Simulation summary

hexagonal Mo3S6I2 (space group P-62m), (0001) surface plane, another termination / r2SCAN+D4 / surface energy γ 0.53 J m⁻²
monoclinic Y2CuO2I3 (space group P21/m), (102) surface plane / r2SCAN+rVV10 / surface energy γ 0.48 J m⁻²
CsLiRu2As2 (space group P4mm), (001) surface / r2SCAN+rVV10 / surface energy γ 0.23 J m⁻²
hexagonal NbAu2 (space group P6/mmm), (0001) surface plane / r²SCAN / surface energy γ 1.63 J m⁻²
rock salt lanthanum nitride (space group Fm-3m), (210) surface plane / r2SCAN+rVV10 / surface energy γ 1.07 J m⁻²
double perovskite barium magnesium tungstate (space group Fm-3m), (100) surface plane / r²SCAN / surface energy γ 1.30 J m⁻²
rhombohedral CdGaI3 (space group R-3), (02-21) surface plane / r2SCAN+rVV10 (remark: perhaps lowered by a distortion) / surface energy γ 0.22 J m⁻²
rutile stannic oxide, (210) surface plane / r²SCAN / surface energy γ 1.61 J m⁻²
hexagonal NaBaPt (space group P63/mmc), (10-10) surface plane / PBE / surface energy γ 0.19 J m⁻²
TiMoN2 (space group R-3m), (10-17) surface / r2SCAN+rVV10 (remark: perhaps lowered by a distortion) / surface energy γ 1.55 J m⁻²
half-Heusler LuAuSn, (111) surface plane / r2SCAN+rVV10 / surface energy γ 1.54 J m⁻²
orthorhombic MgCoGa2 (space group Pnma), (010) surface plane, spin-unpolarized / r²SCAN / surface energy γ 1.32 J m⁻²
cubic Li2PdGa (space group F-43m), (111) surface plane / r2SCAN+rVV10 / surface energy γ 0.91 J m⁻²
hexagonal BaAlSi (space group P63/mmc), (0001) surface plane / r2SCAN+rVV10 / surface energy γ 0.98 J m⁻²
cubic YNb3O3 (space group Pm-3m), (100) surface plane / r²SCAN / surface energy γ 1.40 J m⁻²
BaTh4IrPt4 (space group Cmcm), (010) surface / r2SCAN+rVV10 / surface energy γ 0.36 J m⁻²